Simulation summary

With r2SCAN+SOC, we obtain for BaSrMg4 [F-43m, #216] a mean density of states in a window of roughly ±0.4 eV centred on EF of 0.779 states/eV per atom.

Calculations on a neutral Nb-on-Al antisite in AlNbO4 [C2/c] (24-atom cell, from the pure elements) with HSE06 (remark: doubtful: it includes the strain energy of another functional's geometry) yield an E_form of 2.70 eV.

With PBEsol, we obtain for MoRuIrO6 [P3m1] an average volume per atom of 9.5 Å3/atom.

Calculations on Cu substituting for Zn (next to 4 Co and 8 Zn) in MnCoZn2 [P4mm] (1 in 16) with SOGGA yield a mean density of states in a window of roughly ±0.4 eV centred on EF of 0.778 states/eV per atom, a spin polarisation near the Fermi level of -22.32 %, a net magnetic moment of the simulation cell (spin only) of 5.428 μB and a maximum spin magnetic moment on a single atom of 2.995 μB.

With r2SCAN, we obtain for Vac_{N} (q = 0) (next to 6 Ta) in Ta2WN3 [P-6m2, #187] (supercell size: 24 atoms) an average outward movement of the atoms coordinating the defect site of -0.005 Å and a maximum host-atom displacement of 0.035 Å.

With BEEF-vdW, we obtain for Vac_{Ni} (q = 0) (site 2 of 2) in LiNiF3 [R-3, #148] (supercell size: 40 atoms) a calculated largest Eg near the Fermi energy of 1.154 eV and a calculated electronic gap between occupied and empty levels of 0.000 eV.

With AM05, we obtain for Vac_{O} (q = 0) (next to 3 In and 1 Mg) in MgCdIn4O8 [R3m, #160] (supercell size: 28 atoms) a calculated electronic gap between occupied and empty levels of 0.019 eV.

With r2SCAN, we obtain for S_{i} (q = 0) in Sc6Se5S [C2/m, #12] (supercell size: 36 atoms) a mean density of states in a window of roughly ±0.4 eV centred on EF of 0.410 states/eV per atom.

Calculations on Sc3Ir2Co [P-3m1, #164] with PBEsol yield a lattice constant a of 4.467 Å and a unit cell dimension c of 10.94 Å.

Calculations on a thin film exposing the (10-10) face of Y6GaAs2 (roughly 14 angstroms thick, using the ordered phase's crystallographic axes, outermost yttrium atoms replaced by lutetium) with PBEsol yield a ⟨dNN⟩ of 2.909 Å, a geometric thickness (center to center of the outermost atoms) of 11.62 Å and a minimum distance d_min from a substitution site to any atom in the rest of the slab of 2.833 Å.

With HSE06, we obtain for a thin film exposing the (0001) face of Ru2Co5 (roughly 14 Å in thickness, a {111} face of the cubic parent, outermost ruthenium substituted with iridium) a calculated energy gap of 0.00 eV.

With r2SCAN, we obtain for Sn_{Ga} in AuAg4Ga [Amm2, #38] (on 1 of 6 sublattice sites) a substitution energy E_sub of 0.26 eV.